Computed values

| Compound | Space group | Method | net magnetic moment μ [μB per atom] |
|---|---|---|---|
| tetragonal AgLuS₂ | No. 109 | r²SCAN+rVV10 | 0.00 |
| defect chalcopyrite mercury indium selenide | - | HSE06+D3 | 0.00 |
| La2ZnGe6 | Amm2 | r2SCAN meta-GGA | 0.00 |
| monoclinic CoU₂S₅ | No. 15 | r2SCAN meta-GGA | 0.62 |
| triclinic NbSeS₃ | No. 1 | r²SCAN+rVV10 | 0.00 |
| orthorhombic BaCuBr₃ | No. 40 | r²SCAN+rVV10 | 0.00 |
| cubic HfO (hafnium monoxide) | No. 221 | r2SCAN meta-GGA | 0.00 |
| monoclinic Li₃GaF₆ (lithium hexafluorogallate) | No. 8 | r2SCAN meta-GGA | 0.00 |
| monoclinic Tl₄BS₃I | No. 9 | r2SCAN meta-GGA | 0.00 |
| orthorhombic Mo₂SBr₂ | No. 63 | r²SCAN+rVV10 | 0.00 |
| YRh2Si | R-3m | r²SCAN+rVV10 | 0.00 |
| tetragonal Hf₄Nb₃H | No. 119 | r2SCAN meta-GGA | 0.00 |